When the (11-20) surface of delafossite PdCoO2 (space group R-3m) (8.4 Å film) is calculated with GGA-PBEsol, the surface energy σ is 1.7 J/m². We ran GGA-PBEsol on a (100)-oriented surface of monoclinic ordered W₀.₅Mo₀.₅Si₂ (space group C2/m, #12) (11.7 Å film) and found that its surface energy σ is 2.7 J/m².